crystal, space group, case, theory, remark, result
WSTe, -, "atomically thin sheet, parallel bilayer, S-on-Te stacking", PBE+D3(BJ), -, bilayer binding energy 0.392 J m-2
CrPCl, -, "atomically thin sheet, bilayer, one layer rotated by 180°, P directly above Cl", r2SCAN+rVV10, doubtful: the smearing may have much effect on the result, conduction band minimum below the vacuum level 6.7 eV
LaNi2Ge2, I4/mmm, -, DFT-PBE, -, average DOS within approximately ±0.4 eV of the Fermi level 0.769 states/eV per atom
InGaSb2, P3m1, 4 + 4 superlattice, DFT-r2SCAN, -, mass density 5.535 g/cm3; mean NN distance 2.731 angstrom; a 4.477 angstrom; lattice parameter c 29.59 angstrom; mean bond length at the In site for 4-fold coordination 2.800 angstrom; mean bond length at the Ga site for 4-fold coordination 2.708 angstrom